DFT results

Within DFT (r2SCAN), a Zn atom (bonded to 4 O; 3.01 Å from the defect) at an O vacancy holding one H (charge -1; as H on metal; the missing O was bonded to 1 Ga and 2 Zn; nearest metals Ga at 1.5 Å, Zn at 1.5 Å, Zn at 1.9 Å, Zn at 3.1 Å and Zn at 3.2 Å) in amorphous gallium-zinc oxide (1:5 Ga:Zn) (remark: such values missed their lab check; a learned potential made the glass; it may ionize in a larger cell; metals trap two of the electrons, and in HSE06 such forms are almost never as stable as charge +1) is found to have a ⁶⁷Zn NMR quadrupolar coupling parameter C_Q of 30.8 MHz and an asymmetry parameter of the nuclear quadrupole interaction of 0.13.
Within LAK on r2SCAN geometries, a Zn atom (bonded to 4 O at 1.94 to 2.08 Å) in amorphous indium-zinc oxide (1:5 In:Zn) (non-defective cell, melt-quench realization 3) (remark: such values missed their lab check; a learned potential made the glass) is found to have a ⁶⁷Zn NMR quadrupolar coupling parameter C_Q of 23.8 MHz.